Computed values

L12 PtNi3 in No. 221, iridium dopant on a nickel site, 1 of 24 replaced; DFT (PBEsol) (remark: doubtful: two programs disagree under PBEsol); total spin moment per cell 17.46 Bohr magnetons
double perovskite Ba2InSbO6, mercury dopant on an indium site, 1 of 4 replaced; DFT (PBEsol) (remark: doubtful); total spin moment per cell 0.407 Bohr magnetons; largest local spin magnetic moment μ_spin 0.056 Bohr magnetons
rutile NiF2, copper dopant on a nickel site, 1 of 8 replaced; r2SCAN meta-GGA; total spin moment per cell 1 Bohr magnetons; largest local spin magnetic moment μ_spin 1.741 Bohr magnetons
rhombohedral MgMnIn4S8 in No. 160, antimony dopant on a sulfur site (next to 3 In and 1 Mg), 1 of 16 replaced; SCAN+rVV10 (remark: not the ground state; doubtful: the moment doesn't fit the electron count, so bands are partly filled on this k-mesh); total spin moment per cell 9.4 Bohr magnetons; largest local spin magnetic moment μ_spin 4.425 Bohr magnetons
tetragonal RhCo2Ni3Al6 in No. 99, gallium dopant on an aluminum site (site 4 of 6), 1 of 24 replaced; BEEF-vdW (remark: doubtful); total spin moment per cell 0.992 Bohr magnetons
Ag2HgGeTe4 in I-4, Co substituting for Ag (site 1 of 2), 1 in 8; DFT (PBEsol) (remark: doubtful: the moment doesn't fit the electron count, so bands are partly filled on this k-mesh); total spin moment per cell 1.852 Bohr magnetons; largest local spin magnetic moment μ_spin 1.367 Bohr magnetons
orthorhombic LiH2OCl in No. 51, sulfur dopant on a chlorine site, 1 of 8 replaced; MS1; total spin moment per cell 1 Bohr magnetons; largest local spin magnetic moment μ_spin 0.521 Bohr magnetons
monoclinic Li4Ca3Si2N6 in No. 12, carbon dopant on a nitrogen site (4-fold site), 1 of 12 replaced; HLE17; total spin moment per cell 1 Bohr magnetons; largest local spin magnetic moment μ_spin 0.381 Bohr magnetons
scheelite-type YVO4, germanium dopant on a vanadium site, 1 of 4 replaced; PBEsol+U; total spin moment per cell 1 Bohr magnetons; largest local spin magnetic moment μ_spin 0.144 Bohr magnetons
trigonal Ga5Al3N7P in No. 156, iron dopant on a gallium site (site 2 of 5), 20% Fe doping; DFT-LDA (remark: doubtful); total spin moment per cell 0.001 Bohr magnetons; largest local spin magnetic moment μ_spin 0.001 Bohr magnetons
monoclinic Co3Se4O10Cl2 in No. 12, chromium dopant on a cobalt site (site 2 of 2), 1 of 6 replaced; r²SCAN+rVV10; total spin moment per cell 17 Bohr magnetons; largest local spin magnetic moment μ_spin 2.622 Bohr magnetons
lithium niobate-type MgTiO3, gallium dopant on a titanium site, 1 of 8 replaced; DFT (PBEsol); total spin moment per cell 1 Bohr magnetons; largest local spin magnetic moment μ_spin 0.140 Bohr magnetons
PbMn2I6 in C2/m, neutral Pb-on-I antisite (next to 1 Mn and 2 Pb), 36-atom cell; DFT-LDA (remark: doubtful); total spin moment per cell 39 Bohr magnetons; largest local spin magnetic moment μ_spin 4.751 Bohr magnetons
ZnAl2O4 spinel in No. 227, selenium dopant on an aluminum site, 1 of 16 replaced; DFT (PBEsol); total spin moment per cell 1 Bohr magnetons; largest local spin magnetic moment μ_spin 0.348 Bohr magnetons
MoFeIr6 in P4/mmm, neutral Mo vacancy, 32-atom cell; r2SCAN meta-GGA (remark: not the ground state; doubtful); total spin moment per cell 14.68 Bohr magnetons
monoclinic KScTi2O6 in No. 15, cadmium dopant on a scandium site, 1 of 4 replaced; DFT (PBEsol); total spin moment per cell 1 Bohr magnetons; largest local spin magnetic moment μ_spin 0.105 Bohr magnetons